Computed values

the gas-phase dissociation Si(SH)3⁻ → Si(SH)2⁻ + SH by ωB97M-V//ωB97X-D3(BJ) (remark: not checked against measurements) -> energy change on dissociation at 0 K 3.56 eV
saddle point for the gas-phase NbBr5 + SiH2Cl2 → NbBr4Cl + SiH2BrCl ligand-exchange reaction, on the singlet surface by ωB97X-D3(BJ) -> absolute value of the imaginary frequency 144 1/cm, q_Hirshfeld (first reactant fragment) 0.07 e
a-InGaZnO (In:Ga:Zn = 4:2:3), O atom (bonded to 2 In and 2 Zn; 2.98 Å from the defect) at interstitial H (charge +1; as a hydroxyl; nearest metals Zn at 2.3 Å, In at 2.4 Å, Ga at 2.5 Å, Zn at 2.7 Å and In at 3.0 Å) by r²SCAN (remark: such values missed their lab check; a learned potential made the glass; includes a lasting rearrangement of the glass) -> ¹⁷O quadrupole coupling constant (C_Q) -2.28 MHz, quadrupole asymmetry parameter η 0.33
amorphous InGaZnO4 of low density (4.75 g/cm³), O atom (bonded to 2 In and 1 Ga; 3.94 Å from the defect) at an O vacancy (charge +2; the missing O was bonded to 2 In and 1 Ga; nearest metals Ga at 1.7 Å, In at 2.5 Å, In at 2.7 Å, Zn at 3.1 Å and In at 3.4 Å) by LAK on r²SCAN geometries (remark: such values missed their lab check; a learned potential made the glass) -> ¹⁷O quadrupole coupling constant (C_Q) 4.12 MHz
monoclinic hafnium oxide [P2_1/c, monoclinic], interstitial boron (B_i), charge +2, spin 1/2, about C1 symmetry, nucleus: Hf with 7 O at 2.01 to 2.32 Å, 4.5 Å from the atom with the most spin by r²SCAN on HSE06 geometries (remark: this charge is never the stable one) -> net spin within the atom's Voronoi cell 0.011 electrons
one Bi atom on free-standing monolayer h-BN with a four-atom hole (one N and its three neighbours) whose 6 rim atoms are replaced by O, where it lands by r²SCAN+rVV10 -> q_Bader(Bi) 0.04 e, Hirshfeld spin moment of Bi 2.81 μB, M_tot 3 μB, minimum Bi–O distance 3.73 angstrom, minimum Bi–B distance 3.99 angstrom
SiCl2 adsorbed on amorphous SiO2 with 4.1 OH per nm², coverage 0.69 per nm², intact by HSE06-D3//r²SCAN+rVV10 (remark: the same calculation in r2SCAN+rVV10 missed its lab check; one small patch, and a learned potential made the glass; the surface is metastable, as it has a lower form; at best metastable, as a reacted form is lower in r2SCAN+rVV10) -> adsorption energy, negative when adsorption is favourable -1.07 eV
silicon-I, lattice vacancy next to interstitial hydrogen (V_Si–H_i), charge -1, C3v symmetry, local vibrational mode: the highest of 2, mainly a stretch of Si-H by r²SCAN (remark: the ground state's spin is unsure) -> proportion of the vibrational mode's kinetic energy localised on the hydrogen of the defect 0.97, kinetic energy fraction of the mode localized on a Si neighbor at 1.48 Å from the defect H 0.03, angular deviation from ⟨111⟩ of the motion of the hydrogen atom in the defect 0 degrees
aqueous cleavage of the P-O bond of [PH(O)2-OPH(O)2]²⁻ by water, 3 additional explicit water molecules, pure water, associative mechanism by ωB97M-V/SMD//B3LYP-D4 (remark: this method missed its lab check; continuum solvation is poor at so high a charge) -> Gibbs free energy of association of the separated reactants into the reactant complex at 25 °C -3.1 kJ/mol, Gibbs activation energy ΔG‡ of TS1 measured from the separate reactants (2 H transfers with formation of the P-O bond, 25 °C) 124.7 kJ/mol, ΔGIM relative to the sum of the isolated reactants (adduct intermediate, T = 25 °C) 96.2 kJ/mol, product-complex free energy at 25 °C, referenced to the free reactants -22.8 kJ/mol
Mo(110) with half a monolayer of O adsorbed at three-fold hollows in a (2×1) pattern, C atom (bonded to 4 C) of intact adsorbed tBuCOOH, coverage = 0.89/nm2 by r²SCAN ΔSCF on r²SCAN+rVV10 geometries (remark: not checked against measurements) -> initial-state part of the C 1s shift (relative to C bonded to 4 C in gaseous tBuCOOH, after adding the adsorbate-free surface's work function) 1.22 eV
gaseous BCl3(OH2), name: aquatrichloroboron by ωB97M-V//ωB97X-D3(BJ) -> ΔE for cation relaxation from the neutral equilibrium structure -0.55 eV
removal of NH2 from gaseous SnH(NH2)2 to leave SnH(NH2) by CCSD(T)//ωB97X-D3(BJ) (remark: not checked against measurements) -> BDE(0 K) 1.54 eV
cleavage of the Si-O bond in Si(SiH3)3-OH (Si cluster model) by aqueous HF, 1 M etchant, 3 more waters treated explicitly, associative channel by LC-ωPBE-D3(BJ)/SMD//B3LYP-D4 (remark: this method missed its lab check) -> Gibbs free energy of association of the separated reactants into the reactant complex at 25 °C 18.4 kJ/mol, Gibbs activation energy ΔG‡ of TS1 measured from the separate reactants (2 H transfers with formation of the Si-F bond, 25 °C) 70.9 kJ/mol, ΔGIM relative to the sum of the isolated reactants (adduct intermediate, T = 25 °C) 67.9 kJ/mol, product-complex free energy at 25 °C, referenced to the free reactants 12.0 kJ/mol
bare Ru(0001), reaction SiMe2(NMe2)2 → SiMe2(NMe2)* + NMe2* (SiMe2(NMe2)2 = bis(dimethylamino)dimethylsilane), 1.01 nm² cell, gas at 10 Pa by transition-state theory on rev-vdW-DF2//r²SCAN+rVV10 (remark: this method missed its lab check on sticking probabilities; the product can fall back, so it assumes a further step that takes 1 s; with estimated vibrations) -> log10 of the net turnover frequency in s⁻¹ at 150 °C, neglecting competing reactions 3.3, log10 of the net turnover frequency in s⁻¹ at 250 °C, neglecting competing reactions 1.4, log10 of the net turnover frequency in s⁻¹ at 350 °C, neglecting competing reactions -1.6, log10 of the net turnover frequency in s⁻¹ at 450 °C, neglecting competing reactions -3.8
F on O's site in a stack of monoclinic HfO2(001) between TaC(001) electrodes, 2.1 Å from the electrode's outer plane at interface 1, at a site bonded to 2 Hf + 1 Ta, 7.5×10¹³ per cm² by GGA-PBEsol (remark: one site in one model; only metastable here; not checked against measurements) -> formation energy with EF at the electrode Fermi level, relative to F2 and O2 molecules 0.51 eV
CH2C(C)CH2* on Al-terminated θ-CuAl2(001) by rev-vdW-DF2 (remark: the surface itself rearranges) -> nearest-neighbour C_ads–Al_surf distance 1.95 angstrom, longest C-C bond length in the adsorbate 1.48 angstrom, max. C-H bond length (adsorbate) 1.10 angstrom
unsupported 5-cation-layer ZrO2 (010) slab cleaved from the centrosymmetric orthorhombic Pbcn phase, indexed with a = 5.0 Å, b = 5.6 Å, c = 5.2 Å, no adsorbates by LDA on r²SCAN+rVV10 geometries (remark: not checked against measurements) -> E_rel of the parent crystal (reference: bulk monoclinic P21/c) 198.1 meV per cation
gas-phase silylation Ru(C2H5)Cp(CO)2 + SiHCl3 → Ru(SiCl3)Cp(CO)2 + C2H6 by ωB97X-D3(BJ) -> activation entropy ΔS‡ at 298 K and 1 bar for the singlet pathway from isolated reactants -185.3 J/(mol K), ΔZPE‡ (singlet, relative to separated reactants) -2.3 kJ/mol
AlN(0001) with NH3 adsorbed on a quarter of the first-layer Al atoms and NH2 on all the others, O atom (in CHO2, which has no bond to the surface; bonded to C; accepting 2 H bonds from N; one of 2 alike) of reacted HCOOH (split into CHO2 (with no bond to the surface) and H (on N)), coverage = 1.00/nm2 by r²SCAN ΔSCF on r²SCAN+rVV10 geometries (remark: not checked against measurements; the slab has an unscreened polarization field; other products may be lower) -> O 1s binding energy shift relative to O bonded to C in gas-phase HCOOH -4.11 eV, initial-state component of the O 1s binding energy shift with respect to O bound to C in gaseous HCOOH -2.37 eV, screening term in ΔEB(O 1s) relative to C-bound O in HCOOH(g) -1.74 eV
D022 Ga3Ta, geometry optimized at the r²SCAN level by PBEsol + Boltzmann transport with a constant mean free path (remark: not checked against measurements) -> [ρ(B) − ρ(0)]/ρ(0) (orbital, B ⊥ J, mean of three axes, Bλ = 100 T nm) 4.4 %, [ρ(B) − ρ(0)]/ρ(0) (orbital, B ⊥ J, mean of three axes, Bλ = 1000 T nm) 110 %, ordinary (orbital) longitudinal magnetoresistance averaged over three axes at a field–mean-free-path product of 100 T nm 1.7 %, ordinary (orbital) longitudinal magnetoresistance averaged over three axes at a field–mean-free-path product of 1000 T nm 18 %
wz-GaN, (0001)-oriented film, +2% biaxial strain by LDA (remark: not checked against measurements) -> piezoelectrically stiffened longitudinal sound velocity along the c axis 7.87 km s⁻¹
one Hf atom on a substrate-free 1H-WS2 single layer with an isolated S vacancy in the upper atomic plane of S, deposited from above, final relaxed position, 80 atoms in the periodic sheet by HSE06+rVV10 on r²SCAN+rVV10 geometries -> highest occupied eigenvalue aligned to the electrostatic vacuum potential on the atom's side -5.56 eV, E_LUMO − E_vac (atom side) -3.48 eV
gaseous SnMe2(OMe)2, name: dimethoxodimethyltin by ωB97X-D3(BJ) -> Hirshfeld atomic charge of Sn 0.66 e, q_Hirshfeld per Me ligand -0.07 e, Hirshfeld partial charge of each methoxide ligand -0.26 e
gaseous NiCl2(C2H4), name: dichloro(ethylene)nickel by PBE0-D3(BJ)//ωB97X-D3(BJ) (remark: the singlet is spin-contaminated, so the true gap may differ much) -> singlet–triplet electronic energy gap (ES − ET) 0.37 eV